{"compound": "Sc-Ir-Ag compound Sc4IrAg", "space_group": "F-43m", "system": "193Ir Mössbauer spectrum", "method": "r²SCAN", "ΔEQ(Ir) [mm/s]": 3.67, "principal EFG component Vzz at the Ir site [×10²¹ V/m²]": 23.8, "EFG asymmetry parameter η at the Ir site": 0.00}
{"compound": "Ba1 Ge4 O9", "space_group": "P321", "system": "Ge interstitial (Ge_i)", "method": "r2SCAN with HSE06 band edges", "emission bandwidth at room temperature for hole capture by a center of charge +3 [eV]": 0.83}
{"compound": "La-Cr-Fe compound LaCrFe11", "space_group": "Imm2", "method": "r2SCAN with spin–orbit coupling", "MAE density [MJ/m³]": 0.20, "MAE [meV per magnetic atom]": 0.019, "anisotropy field Ba [T]": 0.32, "theoretical maximum energy product [kJ/m³]": 325}
{"compound": "Co-Sn compound Co2Sn3", "space_group": "R-3c", "method": "r2SCAN with spin–orbit coupling", "MAE density [MJ/m³]": -0.67, "MAE [meV per magnetic atom]": -0.20}
{"compound": "Mo-Ni-Rh compound MoNi3Rh3", "space_group": "P6_3/m", "method": "r2SCAN with spin–orbit coupling", "MAE density [MJ/m³]": -0.31, "MAE [meV per magnetic atom]": -0.058}
{"compound": "BaMg2IrIn", "space_group": "P4/mmm", "method": "r²SCAN", "principal EFG component Vzz at the Ba site [×10²¹ V/m²]": -0.27, "Ba quadrupolar coupling constant CQ (absolute value) [MHz]": 1.54, "highest zero-field quadrupole resonance frequency of the Ba nuclei [MHz]": 0.772}
{"compound": "La3Mg3IrAu2", "space_group": "P-62m", "method": "r²SCAN", "EFG asymmetry parameter η at the La site": 0.54}
{"compound": "Zr2Co2Ga", "space_group": "C2/c", "method": "r2SCAN with spin–orbit coupling", "MAE density [MJ/m³]": 0.051, "MAE [meV per magnetic atom]": 0.013}
{"compound": "post-titanite CaGe2O5", "system": "Ge interstitial (Ge_i), growth conditions most conducive to defect formation", "method": "r2SCAN with HSE06 band edges", "remark": "further charges may be stable", "formation energy for EF in the middle of the band gap [eV]": 2.65}
{"compound": "Bi12TiO20 (bismuth titanium oxide)", "space_group": "I23", "system": "Mn dopant on a Ti site (Mn_Ti), growth conditions most conducive to defect formation", "method": "r2SCAN with HSE06 band edges", "formation energy for EF in the middle of the band gap [eV]": -0.05}
{"compound": "Pd-Au-Bi compound PdAuBi6", "space_group": "R-3", "method": "r2SCAN+rVV10", "spin-orbit-corrected formation energy per atom [eV/atom]": 0.003}
{"compound": "Br3 Cl4 Cs8", "space_group": "C2/m", "method": "r2SCAN+rVV10", "calculated bandgap [eV]": 0.58}
{"compound": "Ca2Al2Hf2O9 (calcium aluminum hafnium oxide)", "space_group": "Pbcn", "system": "Al-on-Hf antisite (Al_Hf), growth conditions most conducive to defect formation", "method": "r2SCAN with HSE06 band edges", "defect formation energy of the 0 charge state for EF at the valence band edge [eV]": 1.83, "defect formation energy of the -1 charge state for EF at the valence band edge [eV]": 3.56}
{"compound": "Rh-Au-Zn compound Rh6AuZn5", "space_group": "Immm", "method": "r²SCAN", "principal EFG component Vzz at the Au site [×10²¹ V/m²]": -5.00, "EFG asymmetry parameter η at the Au site": 0.17, "Au quadrupolar coupling constant CQ (absolute value) [MHz]": 66.2, "highest zero-field quadrupole resonance frequency of the Au nuclei [MHz]": 33.2}
{"compound": "Na2CuP (sodium copper phosphide)", "space_group": "Cmcm", "system": "holes", "method": "HSE06 with spin–orbit coupling", "thermoelectric power (TEP) at 600 K with doping of 1e+18 per cubic centimetre [μV K⁻¹]": 579, "thermoelectric power (TEP) at 600 K with doping of 1e+19 per cubic centimetre [μV K⁻¹]": 384, "thermoelectric power (TEP) at 600 K with doping of 1e+20 per cubic centimetre [μV K⁻¹]": 211, "thermoelectric power (TEP) at 600 K with doping of 1e+21 per cubic centimetre [μV K⁻¹]": 112}
{"compound": "MnInAlTe4 (manganese indium aluminum telluride)", "space_group": "I-4", "method": "r2SCAN with spin–orbit coupling", "μ_orb of Mn (spins ∥ [−0.98 1 0.74]) [Bohr magnetons]": 0.024, "μ_orb of Mn (spins ∥ [1 −0.94 0.70]) [Bohr magnetons]": 0.024}
{"compound": "W3Te2S4", "space_group": "P3m1", "method": "r2SCAN+rVV10", "DOS(EF) (with SOC) [per eV per atom]": 0.08}
{"compound": "MgCdO2 (magnesium cadmium oxide)", "space_group": "R3m", "system": "O vacancy (V_O), at (0, 0, 0.89) on Wyckoff site 3a, growth optimized to form this defect", "method": "r2SCAN with HSE06 band edges", "remark": "further charges may be stable", "formation energy for EF in the middle of the band gap [eV]": 0.11}
{"compound": "Ag1 C2 Ca1 O6", "space_group": "C2/c", "method": "r2SCAN shifted to the HSE06 gap", "direct optical absorption coefficient α at λ = 589 nm [per μm]": 25}
{"compound": "Mo3Te4Se2", "space_group": "P3m1", "method": "r2SCAN+rVV10 and r2SCAN", "polaronic hole mass [m_e]": 1.2}
{"compound": "Co-Ir compound Co5Ir2", "space_group": "C2/m", "system": "193Ir Mössbauer spectrum", "method": "r²SCAN", "ΔEQ(Ir) [mm/s]": -0.63, "principal EFG component Vzz at the Ir site [×10²¹ V/m²]": -4.02, "EFG asymmetry parameter η at the Ir site": 0.29}
{"compound": "Cu2 Hg1 Se2 Si1 Te2", "space_group": "Fmm2", "method": "r2SCAN+rVV10", "Hg quadrupolar coupling constant CQ (absolute value) [MHz]": 167, "highest zero-field quadrupole resonance frequency of the Hg nuclei [MHz]": 87.0, "EFG asymmetry parameter η at the Si site": 0.55}
{"compound": "cubic La2O3", "space_group": "Ia-3", "system": "holes", "method": "HSE06 with spin–orbit coupling", "peak relaxation-time-normalized power factor at 900 K [×10¹⁰ W/(m K² s)]": 7.7}
{"compound": "cubic CsPbCl3(110)/half-Heusler HoAuSn(110) junction", "method": "r2SCAN+rVV10 with HSE06 band edges", "remark": "4f levels left out; this method missed its lab check", "conduction band offset of the film with respect to the substrate [eV]": 0.12}